DFT results

With a fit to the RPA's screening (on r2SCAN's bands), we obtain for SrGe2 [Pnma] a range-separation parameter μ of 1.17 Å⁻¹.